Computed values

crystal & system & method & summed spin population Σρ(B) [electrons] & summed spin population Σρ(N) [electrons] & summed spin population Σρ(Si) [electrons] \\
\hline
hexagonal BN & silicon-silicon pair (Si_B–Si_B), charge state +1, total spin S = 1/2, near-C1 symmetry, experimental lattice constants & HSE06 hybrid DFT & 0.09 & 0.31 & 0.60 \\